Computed values

| Crystal | System | Method | Remark | Result |
|---|---|---|---|---|
| gas-phase dissociative ionization e⁻ + HfCl3(acac) → HfCl3⁺ + acac + 2 e⁻ | acac: acetylacetonato | r2SCAN-D4//ωB97X-D3(BJ) | not checked against measurements | E_th (thermochemical, 0 K) 13.28 eV |
| amorphous SiO2 with 4.1 OH per nm² | surface Si atom (bonded to 3 O, and to N of the adsorbate; 1.7 Å below the adsorbate-free surface's top heavy atom) beside the adsorbed product of the step OH* + aniline → NHPh* + H2O, coverage 0.69 per nm² | r2SCAN on r2SCAN+rVV10 geometries | one small patch, and a learned potential made the glass; the surface is metastable, as it has a lower form; the product may have lower forms | net Bader charge of the silicon atom in the ground state 3.20 e; Bader charge on Si in the core-hole state, including the charge of the hole 3.40 e |